First-principles data

1. ZnTiZr₄ in P4/mmm, No. 123: MACE-MPA-0 (machine-learned potential) (remark: doubtful: it relaxed to a cell whose proportions differ from the given one's by over 8%) Voigt–Reuss–Hill shear modulus 29.04 GPa, VRH Young's modulus 79.10 GPa, C11 123.4 GPa, C12 66.87 GPa, C13 92.62 GPa, C33 112.9 GPa
2. Fe₂Na₂OS₂ in I4/mmm, No. 139: r2SCAN (remark: without LO-TO splitting) highest-frequency Γ mode without LO–TO splitting 523 cm-1
3. Al₃NiCuIrZr₃ in P-6, No. 174: HSE06 volume per atom 16.5 Å³/atom
4. AlGa2P2Sb in Cm: PBEsol (remark: doubtful: it relaxed to a cell whose proportions differ from the given one's by over 8%) volume per atom 22.7 Å³/atom